Relaxed structures from a DFT study of the ligand transfer F* + SiBr(CH3)3 → Br* + SiF(CH3)3, which hands Br to a top Li atom (originally bonded to 5 F) on LiF(100)

They can include metastable forms and reference structures, such as a clean host or a free molecule. Learned potentials proposed many of the starting structures, and made any amorphous part.

A slab (BrC3F75H9Li75Si), relaxed in r2SCAN+rVV10 with the first 60 atoms held:
164
Lattice="11.5842 0 0 -5.4514 10.2214 0 0 0 27.5" pbc="T T F"
F 0 0 6
F 2.726 0.682 6
F 5.452 1.363 6
F 8.177 2.044 6
F -0.681 2.726 6
F 2.045 3.407 6
F 4.77 4.088 6
F 7.496 4.77 6
F -1.363 5.451 6
F 1.363 6.133 6
F 4.089 6.814 6
F 6.814 7.496 6
F -2.044 8.177 6
F 0.682 8.859 6
F 3.407 9.54 6
Li 7.155 0.34 6.057
Li 9.881 1.022 6.057
Li 1.022 1.703 6.057
Li 3.748 2.385 6.057
Li 6.473 3.066 6.057
Li 9.199 3.748 6.057
Li 0.341 4.429 6.057
Li 3.066 5.111 6.057
Li 5.792 5.792 6.057
Li -3.066 6.473 6.057
Li -0.341 7.155 6.058
Li 2.385 7.836 6.057
Li 5.111 8.518 6.057
Li -3.748 9.199 6.057
Li -1.022 9.881 6.057
Li 0 0 7.998
F 7.155 0.341 8.009
Li 2.725 0.681 7.998
F 9.881 1.022 8.008
Li 5.451 1.363 7.999
F 1.023 1.704 8.008
Li 8.177 2.044 7.998
F 3.748 2.385 8.009
Li -0.682 2.725 7.998
F 6.474 3.067 8.008
Li 2.044 3.407 7.998
F 9.2 3.748 8.008
Li 4.77 4.088 7.998
F 0.341 4.429 8.008
Li 7.495 4.77 7.998
F 3.067 5.111 8.009
Li -1.363 5.451 7.998
F 5.793 5.792 8.008
Li 1.363 6.133 7.998
F -3.066 6.474 8.008
Li 4.088 6.814 7.998
F -0.34 7.155 8.008
Li 6.814 7.495 7.998
F 2.385 7.837 8.009
Li -2.045 8.177 7.998
F 5.111 8.518 8.008
Li 0.681 8.858 7.998
F -3.747 9.199 8.008
Li 3.407 9.54 7.998
F -1.022 9.881 8.008
Li 7.156 0.342 9.992
F 2.726 0.681 9.992
Li 9.881 1.023 9.993
F 5.452 1.363 9.993
Li 1.022 1.703 9.993
F 8.177 2.045 9.993
Li 3.748 2.385 9.993
F -0.682 2.726 9.993
Li 6.474 3.068 9.994
F 2.044 3.407 9.993
Li 9.201 3.748 9.994
F 4.77 4.089 9.993
Li 0.341 4.429 9.995
F 7.496 4.77 9.994
Li 3.067 5.111 9.995
F -1.362 5.452 9.994
Li 5.792 5.792 9.994
F 1.363 6.133 9.994
Li -3.065 6.473 9.994
F 4.088 6.815 9.994
Li -0.34 7.154 9.994
F 6.815 7.495 9.994
Li 2.385 7.835 9.993
F -2.044 8.177 9.993
Li 5.11 8.517 9.994
F 0.682 8.859 9.993
Li -3.749 9.199 9.993
F 3.407 9.54 9.993
Li -1.023 9.881 9.992
F 6.132 10.22 9.992
Li 0 0.001 11.988
F 7.154 0.341 11.978
Li 2.724 0.683 11.988
F 9.88 1.022 11.978
Li 5.451 1.366 11.986
F 1.02 1.698 11.973
Li 8.178 2.046 11.989
F 3.752 2.382 11.974
Li -0.678 2.727 11.992
F 6.475 3.067 11.979
Li 2.045 3.406 11.986
F 9.199 3.748 11.979
Li 4.769 4.088 11.991
F 0.34 4.431 11.981
Li 7.497 4.77 11.99
F 3.067 5.113 11.98
Li -1.358 5.449 11.994
F 5.793 5.792 11.979
Li 1.364 6.126 11.994
F -3.066 6.474 11.98
Li 4.086 6.811 11.992
F -0.34 7.158 11.98
Li 6.813 7.495 11.989
F 2.383 7.84 11.978
Li -2.046 8.178 11.987
F 5.11 8.517 11.979
Li 0.68 8.862 11.982
F -3.748 9.198 11.978
Li 3.409 9.542 11.987
F -1.021 9.88 11.977
Li 7.154 0.348 13.926
Li 9.884 1.023 13.932
Li 1.022 1.704 13.932
Li 3.746 2.386 13.932
Li 6.472 3.069 13.933
Li 9.201 3.744 13.932
Li 5.792 5.788 13.931
Li -3.07 6.476 13.932
Li -0.34 7.169 13.92
Li 2.377 7.851 13.916
Li 5.111 8.519 13.931
Li -3.749 9.201 13.929
Li -1.026 9.887 13.926
F 2.726 0.679 13.988
F 5.452 1.364 13.989
F 8.177 2.046 13.99
F -0.681 2.723 13.988
F 2.048 3.394 13.951
F 4.772 4.088 13.99
Li 0.355 4.415 13.956
F 7.497 4.771 13.993
Li 3.06 5.092 13.951
F -1.361 5.449 13.99
F 1.362 6.141 13.996
F 4.088 6.812 13.987
F 6.813 7.495 13.993
F -2.044 8.179 13.99
F 0.68 8.865 14
F 3.405 9.541 13.992
F 6.132 10.22 13.989
H -0.531 6.26 16.044
H 2.988 7.116 16.048
H -0.476 7.884 16.758
H 2.366 8.519 16.938
C -0.377 6.816 16.97
C 2.669 7.472 17.028
Br 1.759 4.287 17.258
Si 1.284 6.443 17.727
H -1.182 6.531 17.651
H 3.542 7.428 17.683
C 1.217 6.603 19.579
H 0.984 7.636 19.855
H 0.446 5.959 20.005
H 2.172 6.339 20.035

A slab (BrC3F75H9Li75Si), relaxed in r2SCAN+rVV10 with the first 60 atoms held:
164
Lattice="11.5842 0 0 -5.4514 10.2214 0 0 0 27.5" pbc="T T F"
F 0 0 6
F 2.726 0.682 6
F 5.452 1.363 6
F 8.177 2.044 6
F -0.681 2.726 6
F 2.045 3.407 6
F 4.77 4.088 6
F 7.496 4.77 6
F -1.363 5.451 6
F 1.363 6.133 6
F 4.089 6.814 6
F 6.814 7.496 6
F -2.044 8.177 6
F 0.682 8.859 6
F 3.407 9.54 6
Li 7.155 0.34 6.057
Li 9.881 1.022 6.057
Li 1.022 1.703 6.057
Li 3.748 2.385 6.057
Li 6.473 3.066 6.057
Li 9.199 3.748 6.057
Li 0.341 4.429 6.057
Li 3.066 5.111 6.057
Li 5.792 5.792 6.057
Li -3.066 6.473 6.057
Li -0.341 7.155 6.058
Li 2.385 7.836 6.057
Li 5.111 8.518 6.057
Li -3.748 9.199 6.057
Li -1.022 9.881 6.057
Li 0 0 7.998
F 7.155 0.341 8.009
Li 2.725 0.681 7.998
F 9.881 1.022 8.008
Li 5.451 1.363 7.999
F 1.023 1.704 8.008
Li 8.177 2.044 7.998
F 3.748 2.385 8.009
Li -0.682 2.725 7.998
F 6.474 3.067 8.008
Li 2.044 3.407 7.998
F 9.2 3.748 8.008
Li 4.77 4.088 7.998
F 0.341 4.429 8.008
Li 7.495 4.77 7.998
F 3.067 5.111 8.009
Li -1.363 5.451 7.998
F 5.793 5.792 8.008
Li 1.363 6.133 7.998
F -3.066 6.474 8.008
Li 4.088 6.814 7.998
F -0.34 7.155 8.008
Li 6.814 7.495 7.998
F 2.385 7.837 8.009
Li -2.045 8.177 7.998
F 5.111 8.518 8.008
Li 0.681 8.858 7.998
F -3.747 9.199 8.008
Li 3.407 9.54 7.998
F -1.022 9.881 8.008
F 11.584 -0.001 9.993
Li 7.156 0.342 9.992
F 2.726 0.681 9.992
Li 9.882 1.023 9.994
F 5.453 1.363 9.992
Li 1.022 1.703 9.993
F 8.177 2.044 9.994
Li 3.748 2.385 9.993
F -0.681 2.726 9.995
Li 6.474 3.067 9.993
F 2.044 3.407 9.993
Li 9.2 3.748 9.995
F 4.771 4.089 9.994
Li 0.341 4.429 9.996
F 7.496 4.77 9.994
Li 3.066 5.111 9.994
F -1.362 5.452 9.995
Li 5.792 5.792 9.994
F 1.363 6.133 9.995
Li -3.066 6.472 9.994
F 4.089 6.814 9.994
Li -0.34 7.154 9.993
F 6.814 7.495 9.994
Li 2.385 7.836 9.993
F -2.044 8.177 9.994
Li 5.111 8.517 9.993
F 0.682 8.859 9.993
Li -3.749 9.199 9.993
F 3.407 9.54 9.994
Li -1.023 9.882 9.992
Li 0 0.001 11.989
F 7.155 0.341 11.979
Li 2.724 0.684 11.987
F 9.88 1.021 11.979
Li 5.45 1.366 11.988
F 1.021 1.699 11.976
Li 8.179 2.046 11.989
F 3.752 2.382 11.974
Li -0.678 2.729 11.995
F 6.475 3.066 11.98
Li 2.042 3.406 11.988
F 9.199 3.747 11.981
Li 4.768 4.088 11.99
F 0.34 4.431 11.985
Li 7.497 4.769 11.99
F 3.067 5.113 11.979
Li -1.357 5.447 11.994
F 5.793 5.792 11.979
Li 1.363 6.126 11.993
F -3.066 6.473 11.979
Li 4.088 6.811 11.99
F -0.339 7.158 11.979
Li 6.814 7.495 11.989
F 2.383 7.84 11.978
Li -2.047 8.177 11.986
F 5.11 8.517 11.98
Li 0.681 8.863 11.982
F -3.749 9.198 11.978
Li 3.41 9.543 11.986
F -1.021 9.881 11.977
Li 7.155 0.349 13.925
Li 9.884 1.023 13.933
Li 1.023 1.704 13.933
Li 3.743 2.388 13.933
Li 6.472 3.068 13.932
Li 9.203 3.744 13.934
Li 3.06 5.095 13.941
Li 5.792 5.789 13.93
Li -3.069 6.476 13.928
Li -0.337 7.172 13.916
Li 2.38 7.853 13.912
Li 5.111 8.519 13.932
Li -3.749 9.199 13.929
Li -1.027 9.889 13.921
F 2.726 0.678 13.99
F 5.452 1.362 13.992
F 8.176 2.043 13.992
F -0.682 2.721 13.989
F 2.052 3.395 13.956
F 4.772 4.088 13.99
Li 0.354 4.419 13.976
F 7.497 4.77 13.993
F -1.363 5.451 13.991
F 1.364 6.144 13.994
F 4.088 6.813 13.987
F 6.814 7.495 13.992
F -2.045 8.18 13.982
F 0.681 8.865 14
F 3.405 9.541 13.992
F 6.132 10.219 13.99
H -0.764 6.409 16.023
H 2.854 7.022 16.047
H -0.483 8.076 16.569
C -0.528 7.031 16.888
C 2.565 7.391 17.031
H 2.375 8.466 16.957
Br 1.347 4.307 17.207
H -1.359 6.927 17.588
Si 1.07 6.498 17.686
H 3.421 7.244 17.693
C 0.975 6.646 19.539
H 0.828 7.693 19.82
H 0.141 6.069 19.941
H 1.893 6.295 20.012

A slab (BrF74Li75), relaxed in r2SCAN+rVV10 with the first 60 atoms held:
150
Lattice="11.5842 0 0 -5.4514 10.2214 0 0 0 27.5" pbc="T T F"
F 0 0 6
F 2.726 0.682 6
F 5.452 1.363 6
F 8.177 2.044 6
F -0.681 2.726 6
F 2.045 3.407 6
F 4.77 4.088 6
F 7.496 4.77 6
F -1.363 5.451 6
F 1.363 6.133 6
F 4.089 6.814 6
F 6.814 7.496 6
F -2.044 8.177 6
F 0.682 8.859 6
F 3.407 9.54 6
Li 7.155 0.34 6.057
Li 9.881 1.022 6.057
Li 1.022 1.703 6.057
Li 3.748 2.385 6.057
Li 6.473 3.066 6.057
Li 9.199 3.748 6.058
Li 0.341 4.429 6.057
Li 3.066 5.111 6.057
Li 5.792 5.792 6.057
Li -3.066 6.473 6.057
Li -0.341 7.155 6.058
Li 2.385 7.836 6.057
Li 5.111 8.518 6.057
Li -3.748 9.199 6.057
Li -1.022 9.881 6.058
Li 0 0 7.998
F 7.155 0.341 8.009
Li 2.725 0.681 7.998
F 9.881 1.022 8.008
Li 5.451 1.363 7.999
F 1.023 1.704 8.008
Li 8.177 2.044 7.998
F 3.748 2.385 8.009
Li -0.682 2.725 7.998
F 6.474 3.067 8.008
Li 2.044 3.407 7.998
F 9.2 3.748 8.008
Li 4.77 4.088 7.998
F 0.341 4.429 8.008
Li 7.495 4.77 7.998
F 3.067 5.111 8.009
Li -1.363 5.451 7.998
F 5.793 5.792 8.008
Li 1.363 6.133 7.998
F -3.066 6.474 8.008
Li 4.088 6.814 7.998
F -0.34 7.155 8.008
Li 6.814 7.495 7.998
F 2.385 7.837 8.009
Li -2.045 8.177 7.998
F 5.111 8.518 8.008
Li 0.681 8.858 7.998
F -3.747 9.199 8.008
Li 3.407 9.54 7.998
F -1.022 9.881 8.008
F 4.764 4.073 9.947
F 0.004 0.008 9.992
Li 7.162 0.334 10.007
F 2.735 0.691 9.998
Li 9.89 1.011 10.002
F 5.456 1.372 10.007
Li 1.016 1.699 10.002
F 8.176 2.045 10.007
Li 3.742 2.374 9.976
F -0.682 2.729 10.007
Li 6.495 3.066 9.979
F 2.046 3.406 9.997
Li 9.193 3.755 10.008
Li 0.336 4.427 9.998
F 7.496 4.757 9.987
Li 3.052 5.13 9.979
F -1.361 5.447 10
Li 5.802 5.814 9.972
F 1.358 6.133 9.999
Li -3.074 6.468 10.002
F 4.077 6.807 9.981
Li -0.348 7.161 9.997
F 6.82 7.494 9.979
Li 2.398 7.84 10.01
F -2.04 8.181 9.996
Li 5.107 8.513 10.003
F 0.684 8.865 10.005
Li -3.757 9.19 9.996
F 3.402 9.545 9.999
Li -1.016 9.879 10.002
Li 4.783 4.133 11.788
F 5.772 5.749 11.899
F 5.107 8.509 11.945
F 7.156 0.361 12.013
Li 2.704 0.647 11.967
F 9.895 1.022 11.99
Li 5.458 1.381 12.002
F 1.045 1.719 12.001
Li 8.214 2.026 11.978
F 3.775 2.425 12.016
Li -0.673 2.719 12
F 6.446 3.09 12.028
Li 2.052 3.41 11.987
F 9.18 3.744 12.014
F 0.346 4.431 12
Li 7.435 4.812 12.047
F 3.072 5.074 11.986
Li -1.384 5.453 11.993
Li 1.341 6.161 11.968
F -3.066 6.452 11.977
Li 4.156 6.806 12.044
F -0.35 7.164 11.979
Li 6.764 7.478 12.002
F 2.381 7.828 12.003
Li -2.065 8.172 11.993
Li 0.692 8.866 12.008
F -3.737 9.211 11.957
Li 3.453 9.498 12.027
F -1.014 9.91 12.001
Li 6.122 10.168 12.02
Li 3.63 2.186 13.917
Li 6.683 2.972 13.94
Li 2.854 5.228 13.911
Li -3.07 6.499 13.945
F 4.067 6.622 13.936
Li -0.361 7.172 13.948
F 6.892 7.535 13.872
F 0.005 0.025 13.994
Li 7.209 0.295 13.968
F 2.708 0.635 13.987
Li 9.91 1.001 13.959
F 5.417 1.53 14.041
Li 0.991 1.673 13.959
F 8.236 2.016 14.002
F -0.641 2.747 13.999
F 2.189 3.438 14.026
Li 9.227 3.752 13.969
Li 0.284 4.452 13.951
F -1.405 5.443 13.99
F 1.286 6.153 13.985
Li 2.431 7.839 13.996
F -2.02 8.175 13.976
F 0.68 8.902 14
Li -3.762 9.18 13.971
F 3.422 9.518 14.003
Li -1.031 9.83 13.955
F 7.357 4.745 14.078
Li 5.143 8.598 14.393
Li 5.883 6.207 14.629
Br 5.425 7.518 16.668
